With GGA-PBEsol, we obtain for a sheet of Tl2O (two layers, turned 180°, Tl over a deeper Tl) an interlayer binding energy Eb of the two sheets of 0.164 J/m^2.